Computed values

With r2SCAN+D3(BJ)-ATM+SOC, we obtain for Y2Ag2MgGa2 [C2/m, monoclinic] a ΔEf of -0.4 eV/atom.